Computed values

r²SCAN predicts that a hydrogen–hydrogen defect pair (Hᵢ–Hᵢ) in α-Al₂O₃ (q = 0) (remark: such values missed their lab check, which had only other elements) has a ΔEB(Al 2p) relative to the perfect crystal (initial state, mean of 2 atoms 1.9 Å from the defect centre) of 0.33 eV and a ΔEB(Al 2p) relative to the perfect crystal (initial state, mean of 6 atoms 2.8 Å from the defect centre) of 0.07 eV. r²SCAN gives arsenic on the aluminum site (As(Al)) in wurtzite AlN (q = -2) (remark: such values missed their lab check, which had only other elements) an initial-state chemical shift of the aluminum 2p binding energy for one atom 2.6 Å from the centre of the defect, referenced to the perfect lattice of -0.87 eV, an initial-state chemical shift of the aluminum 2p binding energy for one atom 2.7 Å from the centre of the defect, referenced to the perfect lattice of -0.86 eV, a ΔEB(Al 2p) relative to the perfect crystal (initial state, mean of 2 atoms 2.9 Å from the defect centre) of -0.91 eV, an initial-state chemical shift of the aluminum 2p binding energy for one atom 3.1 Å from the centre of the defect, referenced to the perfect lattice of -0.73 eV, an initial-state Al 2p core-level binding energy shift relative to the pristine crystal, averaged over 2 atoms at 3.2 Å from the defect center (lower value of 2 inequivalent site types at that distance) of -0.86 eV and an initial-state ΔEB(Al 2p) w.r.t. perfect crystal (one atom at r = 3.2 Å from defect center, higher-valued of 2 site types at this r) of -0.71 eV.